DFT results

Calculations on an O vacancy near an interface of the HfO2/SiO2/Si(001) stack (1.1 Å into the amorphous SiO2 from interface 1, the upper (001) face of Si against SiO2, total charge 0, reaction: Si-Si + HF → Si-F + H-Si) with RPBE (remark: one path at one site in one model; may include a change elsewhere in the stack; not checked against measurements) yield a forward reaction barrier of 1.11 eV, a back-reaction barrier, Eb,rev of 2.69 eV and a ΔE = E_final − E_initial of -1.58 eV.

With r2SCAN, we obtain for host-network oxygen near the interface of a-In3GaZn2O8 covered by a-Al2O3 (3.2 Å into the amorphous Al2O3 from interface 1, total charge +1, reaction: O-H → H on another O, sought towards the channel's middle) (remark: one path at one site in one model; not checked against measurements) a forward reaction barrier of 0.39 eV, a back-reaction barrier, Eb,rev of 0.20 eV and a ΔE = E_final − E_initial of 0.18 eV.